{"formula": "AlCl3 on clean β-Ga2O3(010)", "case": "adsorbed as the whole molecule, 0.73 per square nanometre", "xc": "RPA+rSE@PBEsol//r²SCAN+rVV10", "remark": "not checked against measurements; counts from the monomer, though the vapour can be largely dimers; the surface is metastable, as it has a lower form; at best metastable, as a reacted form is lower in r2SCAN+rVV10", "E_slab+ads − E_slab − E_ads,free [eV]": -3.52}
{"formula": "amorphous Al2O3 surface bearing 7.2 OH groups per nm²", "case": "Si2H6 adsorbed, lateral cell area: 1.11 nm²", "xc": "transition-state theory on rev-vdW-DF2//r²SCAN+rVV10", "remark": "not checked against measurements; includes a surface proton's move; one patch of a glass that a learned potential made; the slab has a lower form", "Arrhenius activation energy of molecular desorption at 250 °C [eV]": 0.43, "common logarithm of k_des in s⁻¹ for the molecularly adsorbed species leaving intact at 150 °C": 10.8, "common logarithm of k_des in s⁻¹ for the molecularly adsorbed species leaving intact at 250 °C": 11.8, "common logarithm of k_des in s⁻¹ for the molecularly adsorbed species leaving intact at 350 °C": 12.5, "common logarithm of k_des in s⁻¹ for the molecularly adsorbed species leaving intact at 450 °C": 12.9}
{"formula": "perovskite (SrTiO3)_8 cell with 1 O missing and Zn occupying 1 of the Ti positions", "case": "most favorable arrangement found, cell and ions relaxed, space group P1, referred to pseudo-cubic axes a ≤ b ≤ c", "xc": "DFT (PBEsol)", "remark": "the same calculation in PBEsol on the r2SCAN+rVV10 structure missed its lab check", "a-axis high-frequency permittivity ε∞": 5.74, "ε∞ along b": 5.81, "high-frequency dielectric constant along c": 5.87}
{"formula": "beta-Si3N4", "sg": "P63/m", "case": "Cr on Si's site, charge 0, spin 1, about Cs symmetry, nucleus: Si with 4 N at 1.71 to 1.74 Å, 2.94 Å from the atom with the most spin, mean of 4 alike", "xc": "DD-PBE0 on HSE06 geometries", "remark": "the isotropic part lacks core polarization", "²⁹Si isotropic hf coupling (Axx + Ayy + Azz)/3 [MHz]": -8.08, "anisotropic ²⁹Si hyperfine constant b (A∥ = a + 2b) [MHz]": -0.88}
{"formula": "lone rhodium adatom on suspended monolayer 1H-MoS2 with a molybdenum monovacancy", "xc": "rev-vdW-DF2 on r²SCAN+rVV10 geometries", "remark": "the same calculation in r2SCAN+rVV10 missed its lab check", "Eb at the lowest-energy site, relative to the free atom (positive = bound) [eV]": 9.26, "penetration transition-state energy vs. free atom [eV]": -5.72, "energy relative to an adatom on the pristine sheet at its deepest site [eV]": -5.97, "energy change from an adatom on the pristine sheet to the transition state for crossing the sheet [eV]": -2.43}
{"formula": "amorphous SiO2 surface bearing 4.1 OH groups per nm²", "case": "reaction [C2H3O2]* + Ru(tmm)(CO)3 → [C2H3O2]Ru(tmm)(CO)2* + CO (Ru(tmm)(CO)3 = tricarbonyl(trimethylenemethane)ruthenium) at a full inhibitor layer of acetic acid (bound by AcOH + OH* → C2H3O2* + H2O; 3.4 per nm²), less one molecule per cell,, lateral cell area: 1.45 nm²", "xc": "r²SCAN+rVV10", "remark": "not checked against measurements; an unconfirmed saddle; one patch of a glass that a learned potential made; the slab has a lower form", "TS energy relative to separated reactants [eV]": 1.27, "activation energy Ea referenced to the adsorbed state [eV]": 1.92}
{"formula": "the gas-phase reaction [BH2Et]2 → 2 BH2Et", "xc": "ωB97M(2)//PBE0-D3(BJ)", "remark": "not checked against measurements", "Δ_dissH(298 K) [kJ mol⁻¹]": 133.9}
{"formula": "bare Ru(0001)", "case": "reaction AlMe3 → C3H8Al* + H* (by C-H scission; AlMe3 = trimethylaluminium) at a full inhibitor layer of butanethiol (bound by BuSH → C4H9S* + ½ H2; 5.7 per nm²), less one molecule per cell,, 1.57 nm² cell, gas at 10 Pa", "xc": "transition-state theory on rev-vdW-DF2//r²SCAN+rVV10", "remark": "not checked against measurements; from a constrained structure, not a true saddle; other bonds change too; the top may be a constrained point on the way into the layer; with estimated vibrations", "log10 of the reverse rate constant in s⁻¹ at 250 °C": -0.9}
{"formula": "a 4-atom Rh cluster on bare RuO2(110)", "case": "lowest form found, unreacted with the surface", "xc": "RPBE", "remark": "the same calculation in r2SCAN+rVV10 missed its lab check; the slab's magnetism may be an artefact; its magnetic state differs between methods", "energy gain per atom on clustering of isolated adatoms (positive if clustering is favourable) [eV]": 1.05, "energy to remove one atom from the cluster as an isolated adatom [eV]": 1.80, "E/atom above the bulk metal [eV]": 1.42, "cohesive energy per atom of the adsorbed cluster, including its bonding to the surface, vs. free atoms (positive = bound) [eV]": 3.57, "fragmentation energy, N → 2 + 2 atoms, both fragments adsorbed [eV]": 2.36}
{"formula": "cubic cobalt monosilicide (CoSi)", "sg": "P213, cubic", "case": "point defect Sb_Co", "xc": "PBEsol + defect scattering theory", "remark": "not checked against measurements; only the initial slope, as a whole at.% may add far less; may not be converged with the cell's size", "Δρ0/c in the dilute limit [μΩ cm per at.%]": 3280}
{"formula": "an extra Ru atom in amorphous Ru50Ti50", "case": "relaxed from the largest voids, mean over sites", "xc": "RPBE on r²SCAN geometries", "remark": "the same calculation in r2SCAN missed its lab check; a learned potential made the glass; some hops don't start from their lowest state; the glass settled further at some sites; some hops end in hardly any well; single hops understate the barrier to diffusion", "minimum migration energy for one hop [eV]": 0.94}
{"formula": "cubic nickel monoaluminide (NiAl)", "sg": "Pm-3m, cubic", "case": "step (edge ∥ [011]) on the (100) surface (Al termination), unreconstructed, one layer high, from the vicinal (2 -1 1) surface with terraces 4.0 Å wide, third lowest-energy edge termination in PBEsol at midway chemical potentials, whose least coordinated atom is Al with 4 neighbours, with 1 more Al atom per period than the crystal and its terraces would have", "xc": "r²SCAN+rVV10 on rescaled PBEsol geometries", "remark": "such dipoles came out smaller than the few measured ones", "step dipole moment per repeat unit (positive when it reduces the work function) [D]": -0.250}
{"formula": "first intermediate in the aqueous cleavage of the In-O bond of In(OH)2(H2O)-OGa(OH)2(H2O) (a cluster model of an oxide of In, Ga, Zn or Sn, such as IGZO or ITO) by H3PO4", "case": "3 further explicit waters, etchant at 1 mol/L, a path on which the metal first binds the new group; at this point: with the bond whole and a new group other than water on the metal", "xc": "ωB97M-V/SMD//B3LYP-D4", "In–O(leaving group) Wiberg bond index": 0.38, "net atomic charge of the indium centre from intrinsic atomic orbitals [e]": 1.60, "IAO partial charge of the leaving oxygen atom [e]": -0.86}
{"formula": "orthorhombic SrNiGe", "sg": "Pnma, orthorhombic", "case": "after r2SCAN structural relaxation, unit cell with b < a < c", "xc": "r2SCAN meta-GGA", "ballistic conductance per unit area across the (001) plane [×10¹⁵ S/m²]": 0.295, "ballistic conductance per unit area across the (100) plane [×10¹⁵ S/m²]": 0.199, "ballistic conductance per unit area across the (010) plane [×10¹⁵ S/m²]": 0.319, "ballistic conductance per unit area across the (110) plane [×10¹⁵ S/m²]": 0.301, "ballistic conductance per unit area across the (101) plane [×10¹⁵ S/m²]": 0.202, "ballistic conductance per unit area across the (011) plane [×10¹⁵ S/m²]": 0.342}
{"formula": "alpha-quartz GeO2", "sg": "P3121", "case": "vacancy of O, charge +1, spin 1/2, about C1 symmetry, nucleus: O with 2 Ge at 1.74 to 1.77 Å, 1.77 Å from the atom with the most spin, the lower in isotropic coupling's size of 2 such", "xc": "r²SCAN on HSE06 geometries", "remark": "this charge is never the stable one; in a test radical the isotropic part was over 25% off the all-electron value", "isotropic ¹⁷O hyperfine constant A_iso [MHz]": -32.0, "anisotropic part b of the ¹⁷O hyperfine interaction (A∥ = a_iso + 2b) [MHz]": -22.9}
{"formula": "amorphous mixed oxide of indium, gallium and zinc in the atomic proportions 1:2:1", "case": "Zn atom (bonded to 3 O and 1 H; to 4 O without the defect; 1.71 Å from the defect) at an O vacancy holding two H (charge +2; as one H on metal and a hydroxyl; the missing O was bonded to 1 Ga and 3 Zn; nearest metals Zn at 1.8 Å, Zn at 1.9 Å, Zn at 2.1 Å, Ga at 2.4 Å and In at 3.4 Å)", "xc": "r2SCAN meta-GGA", "remark": "such values missed their lab check; a learned potential made the glass", "⁶⁷Zn quadrupolar coupling constant C_Q [MHz]": 26.2, "EFG asymmetry parameter η": 0.75}
{"formula": "surface-bound NH2 on the mixed Al/Sc-terminated (111) plane of Al3Sc", "case": "simulation cell of 1.16 nm² in the surface plane", "xc": "r²SCAN+rVV10//rev-vdW-DF2", "remark": "not checked against measurements", "mean energy of formation per adsorbate from NH3(g) and H2(g) at 11.2 per nm² [eV]": -0.72, "mean energy of formation per adsorbate from NH3(g) and H2(g) at 12.1 per nm² [eV]": -0.60}
{"formula": "first intermediate in the aqueous cleavage of the Si-H bond of SiF3-H by HF2⁻", "case": "3 further explicit waters, etchant at 1 mol/L, associative path; at this point: adduct", "xc": "ωB97M-V/SMD//B3LYP-D4", "Si–H(leaving group) Wiberg bond index": 0.83, "net atomic charge of the silicon centre from intrinsic atomic orbitals [e]": 1.81, "IAO partial charge of the leaving hydrogen atom [e]": -0.24}
{"formula": "first intermediate in the aqueous cleavage of the Si-O bond of Si(CH3)(OH)2-OSiH3 (a cluster model of a low-k organosilicate) by HF with HCl", "case": "3 further explicit waters, etchant at 1 mol/L, its parts already together, associative path; at this point: adduct", "xc": "ωB97M-V/SMD//B3LYP-D4", "Si–O(leaving group) Wiberg bond index": 0.70, "net atomic charge of the silicon centre from intrinsic atomic orbitals [e]": 1.83, "IAO partial charge of the leaving oxygen atom [e]": -1.02, "Wiberg bond order (WBO) of the new silicon–fluorine bond": 0.50}
{"formula": "decomposition of chemisorbed or physisorbed CHNCC to surface-bound CCNC and H on Al/Co-terminated CoAl(110)", "xc": "optB88-vdW//rev-vdW-DF2", "remark": "the same calculation in rev-vdW-DF2 missed its lab check; the program warned about an electronic state", "activation barrier relative to the adsorbed reactant [eV]": 0.63}
{"formula": "HF-induced Si–Si bond scission in the silicon model cluster SiH2(OH)–Si(SiH3)3 in the aqueous phase", "case": "associative attack at 1 molar etchant, with 3 more water molecules included explicitly", "xc": "r²SCAN-D4/SMD//B3LYP-D4", "remark": "this method missed its lab check", "Gibbs energy of activation at 25 °C taken as the largest increase from the reactants or any preceding minimum [kJ mol⁻¹]": 50.5, "log10 of the pseudo-first-order Eyring rate constant per bond in s⁻¹ at 25 °C and 1 mol/L etchant": 4.0}
{"formula": "potassium–arsenic neutral-atom pair in isolation", "case": "lowest electronic state found, relative to the separated-atom limit", "xc": "scalar-relativistic Hartree-Fock", "remark": "not checked against measurements", "pair potential V(r) at r = 1.1 Å [eV]": 79.43, "pair potential V(r) at r = 1.2 Å [eV]": 53.61, "pair potential V(r) at r = 1.3 Å [eV]": 36.57, "pair potential V(r) at r = 1.4 Å [eV]": 25.38, "pair potential V(r) at r = 1.5 Å [eV]": 18.02, "pair potential V(r) at r = 1.6 Å [eV]": 13.11}
{"formula": "Ir2Si", "sg": "Pnma", "case": "r2SCAN structure, axes b < a < c", "xc": "r²SCAN with spin–orbit coupling", "Fermi velocity averaged over the Fermi surface [×10⁵ m/s]": 3.14}
{"formula": "gas-phase reaction MoPhCl5 → MoCl5 + Ph", "xc": "a collision-limit estimate on r²SCAN-D4//PBE0-D3(BJ)", "remark": "not checked against measurements", "maximum possible log10 k∞ at 200 °C, k∞ in s⁻¹": 9.9, "maximum possible log10 k∞ at 300 °C, k∞ in s⁻¹": 11.5, "maximum possible log10 k∞ at 400 °C, k∞ in s⁻¹": 12.6}
{"formula": "otherwise clean (10-10) surface of wurtzite ZnO at an adsorbed hydrogen coverage of 4.5 atoms nm⁻²", "case": "lateral cell area of 1.34 nm²", "xc": "r²SCAN+rVV10", "pre-modification mean Bader charge of surface Zn that becomes bonded to 1 added H [e]": 1.24, "mean net atomic charge (Bader) after modification, surface Zn with 1 added H neighbours [e]": 1.05, "average backbond length to O before the modification for surface Zn bound to 1 of the added H (intact backbonds only) [Å]": 1.888, "dbb(Zn–O), mean over intact back bonds, after modification, surface Zn bonded to 1 added H [Å]": 2.036}
{"formula": "non-crystalline CaMgSi2O6", "case": "reaction Mg-O + H2O → Mg-OH + H-O of one molecule with one Mg-O bond, averaged over 3 representative bonds", "xc": "r²SCAN+rVV10", "remark": "this method missed its lab check on reaction energies; a learned potential made the glass; the search is unsure in glasses with a metal; at some sites the attacked bond doesn't fully break", "reaction energy ΔE referenced to the isolated molecule and the bare glass, negative if favorable [eV]": 0.49}
{"formula": "polar o-Hf0.5Zr0.5O2 with 6.25% of the cations replaced by Lu and 1.56% of the O sites left vacant as compensation", "case": "Hf15Zr15Lu2O63 SQS (one configuration), (001) film, in-plane strain -2% biaxial, single domain, long axis labelled 1, polarization axis labelled 3 with its sense taken from the fluorite parent", "xc": "DFT-LDA", "remark": "not checked against measurements", "elastic constant C44 [GPa]": 87, "elastic constant C55 [GPa]": 94, "elastic constant C66 [GPa]": 137}
{"formula": "chlorine–nickel neutral-atom pair in isolation", "case": "energies in the center-of-mass system, collision at zero impact parameter, lowest state found", "xc": "scalar-relativistic r²SCAN", "remark": "not checked against measurements", "internuclear separation at closest approach for E = 1 eV [Å]": 1.518, "internuclear separation at closest approach for E = 3 eV [Å]": 1.457, "internuclear separation at closest approach for E = 10 eV [Å]": 1.321, "internuclear separation at closest approach for E = 30 eV [Å]": 1.129, "internuclear separation at closest approach for E = 100 eV [Å]": 0.883, "internuclear separation at closest approach for E = 300 eV [Å]": 0.687}
{"formula": "gaseous TaF4(OH)", "case": "name: tetrafluoro(hydroxo)tantalum", "xc": "PBE0-D3(BJ)//ωB97X-D3(BJ)", "remark": "not checked against measurements", "vertical ionization energy [eV]": 13.46, "IE_ad [eV]": 11.43, "VEA [eV]": 0.41, "EA (adiabatic) [eV]": 0.89, "vertical detachment energy of the anion [eV]": 2.13}
{"formula": "scandium–iodine neutral-atom pair in isolation", "case": "energies in the center-of-mass system, collision at zero impact parameter, lowest state found", "xc": "scalar-relativistic MP2", "remark": "not checked against measurements", "internuclear separation at closest approach for E = 1000 eV [Å]": 0.611}
{"formula": "clean Si(100)-p(2×2) with buckled dimers", "case": "reaction Hf(NEtMe)4 → Hf(NEtMe)3* + NEtMe* (dissociative adsorption), 1.18 nm² slab cell", "xc": "r²SCAN+rVV10", "remark": "crowded by its periodic images; the saddle may be that of another motion", "R(Hf-Si) in the transition-state geometry, new bond [Å]": 3.47, "R(N-Si) in the transition-state geometry, new bond [Å]": 2.73, "transition-state interatomic distance of the Hf–N bond broken in the reaction [Å]": 2.07, "νi(TS), lower bound [cm⁻¹]": 55}
{"formula": "clean Rh(111)", "case": "B atom (in BCl2; bonded to 2 Cl, and to 2 Rh of the surface) of reacted BCl3 (split into BCl2 (on Rh) and Cl (on Rh)), surface concentration Γ = 1.01 nm⁻²", "xc": "r²SCAN ΔSCF on r²SCAN+rVV10 geometries", "remark": "its lab check passed, but had no case like this; other products may be lower", "boron 1s electron binding energy below the Fermi level after calibration against a single experimental peak [eV]": 189.87}